Computed values

## R-Nb2O5 (C2/m)
DFT-r2SCAN results
density: 4.50 g/cm³
energy above competing phases: 8 meV/atom
cohesive energy: 6.75 eV/atom
lab value: Nb2O5 (monoclinic): density 4.6 g/cm³; Nb2O5 (phase not stated): cohesive energy 6.79 eV per atom

## Ag3O24Ru2S6Sb (C2)
r2SCAN+U results
net magnetic moment: 0.00 μB per atom

## Pt2GeSi (P21/m), (210) surface
DFT-PBEsol results
surface energy: 1.31 J/m²

## ordered Ga0.5Al0.5Te (Cm)
r2SCAN+rVV10 results
formation energy: -0.44 eV per atom

## La3Mg3Ni2Zn(10-10) slab (P-62m), nonmagnetic calculation
DFT-PBEsol results
surface energy: 0.98 J/m²

## AgBa32F16O48Y15 (Cm)
DFT-HSE06 results
calculated band gap with spin-orbit coupling: 2.05 eV

## O7Pr3V (P6_3)
DFT-r2SCAN results
bulk modulus: 117 GPa

## O4VZn2 (Imma)
r2SCAN+U results
density: 5.52 g/cm³
energy above competing phases: 20 meV/atom
lab value: O4VZn2 (Fd-3m): density 5200 kg/m³